Crystal; Space group; Method; Remark; net magnetic moment μ [μ_B/atom]
InWO₄ (indium tungsten oxide); P-1; r²SCAN; -; 0.0
Te₁₁Cl₂; C2; r2SCAN+D4; -; 0.0
ThO(CN₂); P2₁/m; r²SCAN; -; 0.0
Na₂Ti₂TeO₈; P4₃2₁2; r2SCAN+rVV10; -; 0.0
P2-NaCoO₂; P6₃/mmc; r2SCAN+U; -; 0.0
VSCl₂; Imm2; r2SCAN+U+rVV10; -; 0.0
NiFe₄Ti₃O₁₂ (nickel iron titanium oxide); P1; r2SCAN+U; the magnetic order is undecided; 0.0
Fe₂OF₄; C2/m; r2SCAN+U; -; 0.0